DFT results

At the HSE06 on r²SCAN geometries level, a Zn atom (with a share of the trapped electrons; neighbours O at 1.94, 1.99 and 1.99 Å; nearest metal In at 2.53 Å; 4.38 Å from the defect) at interstitial H (charge -1; as a hydroxyl; nearest metals Zn at 2.6 Å, Zn at 2.6 Å, Ga at 2.6 Å, Ga at 2.6 Å and In at 2.9 Å) in amorphous indium gallium zinc oxide with an atomic ratio of In:Ga:Zn = 1:1:2 (remark: such values missed their lab check; a learned potential made the glass; metals trap two of the electrons, and in HSE06 such forms are almost never as stable as charge +1; includes a lasting rearrangement of the glass) shows a quadrupole coupling C_Q of ⁶⁷Zn of 25.9 MHz and a field-gradient asymmetry η of 0.53.

At the HSE06 on r²SCAN geometries level, a Zn atom (bonded to 4 O at 1.95 to 2.05 Å) in a-GaZnO (Ga:Zn = 1:2) (defect-free, quenched sample 1) (remark: such values missed their lab check; a learned potential made the glass; the sign means little, as η is near 1) shows a quadrupole coupling C_Q of ⁶⁷Zn of -21.0 MHz.

According to DFT (r2SCAN), a Zn atom (bonded to 4 O; 3.41 Å from the defect) at interstitial H (charge -1; as H on metal; nearest metals In at 1.8 Å, Zn at 2.0 Å, Ga at 2.9 Å, Ga at 3.0 Å and Ga at 3.2 Å) in non-crystalline InGaZnO4 (remark: such values missed their lab check; a learned potential made the glass; usually not the lowest form at this charge; includes a lasting rearrangement of the glass) has a quadrupole coupling C_Q of ⁶⁷Zn of -18.1 MHz and a field-gradient asymmetry η of 0.73.

According to DFT (r2SCAN), a Zn atom (bonded to 4 O; 3.21 Å from the defect) at interstitial H (charge -1; as H on metal; nearest metals Zn at 1.6 Å, Zn at 1.9 Å, In at 2.9 Å, Zn at 3.0 Å and Zn at 3.0 Å) in a-InZnO (In:Zn = 1:3) (remark: such values missed their lab check; a learned potential made the glass; usually not the lowest form at this charge) has a quadrupole coupling C_Q of ⁶⁷Zn of 20.2 MHz and a field-gradient asymmetry η of 0.33.

According to DFT (r2SCAN), a Zn atom (neighbours O at 1.93, 1.94 and 2.02 Å; H at 1.56 Å; nearest metal Zn at 2.75 Å; 1.56 Å from the defect) at an O vacancy holding one H (charge -1; as H on metal; the missing O was bonded to 3 In and 1 Zn; nearest metals In at 1.8 Å, In at 2.0 Å, Zn at 2.1 Å, In at 3.2 Å and In at 3.4 Å) in a-InZnO (In:Zn = 2:1) (remark: such values missed their lab check; a learned potential made the glass; it may ionize in a larger cell; metals trap two of the electrons, and in HSE06 such forms are almost never as stable as charge +1; includes a lasting rearrangement of the glass) has a quadrupole coupling C_Q of ⁶⁷Zn of 21.2 MHz and a field-gradient asymmetry η of 0.50.

At the LAK on r²SCAN geometries level, a Zn atom (bonded to 4 O at 1.87 to 2.29 Å) in amorphous indium gallium zinc oxide with an atomic ratio of In:Ga:Zn = 4:2:3 (defect-free, quenched sample 5) (remark: such values missed their lab check; a learned potential made the glass) shows a quadrupole coupling C_Q of ⁶⁷Zn of -36.0 MHz.

At the r²SCAN with semicore states level, a Zn atom (bonded to 4 O at 1.89 to 2.05 Å) in amorphous In-Ga-Zn oxide (In:Ga:Zn = 2:1:1) (defect-free, quenched sample 6) (remark: such values missed their lab check; a learned potential made the glass) shows a quadrupole coupling C_Q of ⁶⁷Zn of 29.3 MHz.

At the r²SCAN with semicore states level, a Zn atom (bonded to 4 O at 1.94 to 2.07 Å) in amorphous indium gallium zinc oxide with an atomic ratio of In:Ga:Zn = 5:1:6 (defect-free, quenched sample 2) (remark: such values missed their lab check; a learned potential made the glass) shows a quadrupole coupling C_Q of ⁶⁷Zn of 35.5 MHz.

According to LAK on r²SCAN geometries, a Zn atom (bonded to 3 O; to 4 O without the defect; 2.88 Å from the defect) at interstitial H (charge -1; as a hydroxyl; nearest metals Zn at 2.5 Å, Ga at 2.5 Å, In at 2.6 Å, Zn at 2.6 Å and Zn at 2.9 Å) in amorphous indium gallium zinc oxide with an atomic ratio of In:Ga:Zn = 1:3:6 (remark: such values missed their lab check; a learned potential made the glass; metals trap two of the electrons, and in HSE06 such forms are almost never as stable as charge +1; includes a lasting rearrangement of the glass) has a quadrupole coupling C_Q of ⁶⁷Zn of 21.8 MHz.

According to DFT (r2SCAN), a Zn atom (bonded to 4 O; 2.58 Å from the defect) at interstitial H (charge +1; as a hydroxyl; nearest metals Ga at 2.4 Å, Zn at 2.6 Å, In at 2.7 Å, Ga at 2.8 Å and In at 2.9 Å) in amorphous In-Ga-Zn oxide (In:Ga:Zn = 2:2:1) (remark: such values missed their lab check; a learned potential made the glass) has a quadrupole coupling C_Q of ⁶⁷Zn of -35.2 MHz and a field-gradient asymmetry η of 0.05.

At the DFT (r2SCAN) level, a Zn atom (bonded to 4 O at 1.95 to 1.99 Å) in a-InZnO (In:Zn = 1:2) (defect-free, quenched sample 1) (remark: such values missed their lab check; a learned potential made the glass) shows a quadrupole coupling C_Q of ⁶⁷Zn of 6.7 MHz and a field-gradient asymmetry η of 0.80.

At the DFT (r2SCAN) level, a Zn atom (bonded to 4 O at 1.95 to 2.12 Å) in a-InZnO (In:Zn = 1:1) (defect-free, quenched sample 1) (remark: such values missed their lab check; a learned potential made the glass; the sign means little, as η is near 1) shows a quadrupole coupling C_Q of ⁶⁷Zn of 19.3 MHz and a field-gradient asymmetry η of 0.98.

At the HSE06 on r²SCAN geometries level, a Zn atom (bonded to 4 O at 1.93 to 2.01 Å) in amorphous indium gallium zinc oxide with an atomic ratio of In:Ga:Zn = 3:1:1 (defect-free, quenched sample 2) (remark: such values missed their lab check; a learned potential made the glass) shows a quadrupole coupling C_Q of ⁶⁷Zn of 22.2 MHz.

At the DFT (r2SCAN) level, a Zn atom (with a share of the trapped electrons; neighbours O at 1.93, 1.97 and 2.10 Å; nearest metal Zn at 2.44 Å; 2.42 Å from the defect) at interstitial H (charge -1; as a hydroxyl; nearest metals Ga at 2.4 Å, Zn at 2.4 Å, Zn at 2.7 Å, Zn at 3.1 Å and Zn at 3.2 Å) in a-GaZnO (Ga:Zn = 1:1) (remark: such values missed their lab check; a learned potential made the glass; metals trap two of the electrons, and in HSE06 such forms are almost never as stable as charge +1; includes a lasting rearrangement of the glass) shows a quadrupole coupling C_Q of ⁶⁷Zn of 13.8 MHz and a field-gradient asymmetry η of 0.44.

According to HSE06 on r²SCAN geometries, a Zn atom (bonded to 4 O at 1.86 to 2.08 Å) in amorphous indium gallium zinc oxide with an atomic ratio of In:Ga:Zn = 2:3:1 (defect-free, quenched sample 2) (remark: such values missed their lab check; a learned potential made the glass) has a quadrupole coupling C_Q of ⁶⁷Zn of -30.2 MHz.

At the DFT (r2SCAN) level, a Zn atom (neighbours O at 1.91, 1.94, 2.00 and 2.03 Å; nearest metal Ga at 2.90 Å; 2.27 Å from the defect) at an O vacancy (charge +2; the missing O was bonded to 1 In and 2 Zn; nearest metals Zn at 2.2 Å, Zn at 2.3 Å, In at 2.4 Å, Zn at 3.1 Å and In at 3.1 Å) in amorphous indium gallium zinc oxide with an atomic ratio of In:Ga:Zn = 2:1:3 (remark: such values missed their lab check; a learned potential made the glass) shows a quadrupole coupling C_Q of ⁶⁷Zn of 35.3 MHz and a field-gradient asymmetry η of 0.48.